DFT results

Task: estimate the r²SCAN+rVV10 shifted to the HSE06 gap result for triclinic C₁₉H₁₆N₂O (P1̄, No. 2).
Answer: static refractive index n(0) 1.82, high-frequency dielectric constant 3.30, refractive index n (λ = 589 nm) 1.88, zero-frequency electronic birefringence Δn(0) 0.327, optical birefringence at 589 nm 0.410 and Vd 15

Q: What does r²SCAN shifted to the HSE06 gap give for BaPu2F8 (P-1)?
A: The static refractive index n(0) is 1.60, the high-frequency dielectric constant is 2.56, the refractive index n (λ = 589 nm) is 1.62, the zero-frequency electronic birefringence Δn(0) is 0.020, the optical birefringence at 589 nm is 0.032 and the Vd is 45.